Simulation summary

With r²SCAN on r²SCAN+rVV10 geometries, we obtain for a surface Ru atom (bonded to 9 Ru, and to Cl and Hf of the adsorbate; 0.1 Å above the adsorbate-free surface's top heavy atom; one of 2 alike) beside the adsorbed product of the step HfCl4 → HfCl3* + Cl* on clean (0001) surface of ruthenium (0.99 nm⁻² coverage) (remark: the product may have lower forms) a net Bader charge of the ruthenium atom in the ground state of -0.01 e and a q_Bader(Ru) with the core hole (hole charge included) of -0.28 e.